First-principles data

Ta5 W2 (R-3m, No. 166)
functional: PET-MAD-S 1.6 (machine-learned potential)
Voigt–Reuss–Hill shear modulus: 48.29 GPa
Young's modulus (Voigt–Reuss–Hill average): 131.6 GPa
stiffness matrix element C11: 231.1 GPa
stiffness matrix element C12: 127.8 GPa
stiffness matrix element C13: 117.2 GPa
stiffness matrix element C33: 246.9 GPa

Al2 Co1 Fe1 (I41/amd, No. 141)
functional: MACE-MPA-0 (machine-learned potential)
Voigt–Reuss–Hill shear modulus: 115.9 GPa
Young's modulus (Voigt–Reuss–Hill average): 284.5 GPa
largest normal-mode wavenumber at the simulation cell's Brillouin-zone center: 367.1 cm^-1
ΔE relative to the P4/mmm ordered structure (33% unlike pairs): -3.568 meV/atom
Voigt-Reuss-Hill Poisson ratio ν_VRH: 0.227
vL (polycrystal): 7.368 km s⁻¹